formula & symmetry & functional & frequency of the lowest Γ-point optical mode (negative values denote imaginary frequencies) [cm-1] \\
\hline
Ti$_3$MoWAl & I4/mmm & HSE06 & 38.14 \\